Task: estimate the r2SCAN+D4 result for Al$_4$O$_3$(AsO$_4$)$_2$ (#155).
Answer: calculated excess of a free layer's least direct gap over its band gap 0.00 eV, depth of a free layer's highest filled level below the vacuum's 10.12 eV, step in the vacuum level across a free layer 0.00 eV, calculated excess of a free layer's band gap over the crystal's 1.03 eV and net moment of a free layer 0 μB per nm²